| compound | case | theory | remark | +1/0 trap level above the valence band edge of amorphous InGaZnO4 [eV] |
|---|---|---|---|---|
| O vacancy with added N near the amorphous SiO2/amorphous InGaZnO4 interface (model 2) | within non-crystalline SiO2, 5.7 Å from interface no. 1 | TASK | one site in one model; one charge is only metastable; the same calculation in HSE06 missed its lab check | -0.39 |
| interstitial H near the interface of amorphous Al2O3 on amorphous InGaZnO4 | 0.1 Å into the amorphous Al2O3 from interface 2, bonded to 1 O at charge +1, bonded to 1 Ga at charge -1 | HISS | one site in one model; one charge is only metastable; the H stays a proton, with its electrons on the stack's own atoms; its depth differs with its charge; the same calculation in HSE06 missed its lab check | 5.90 |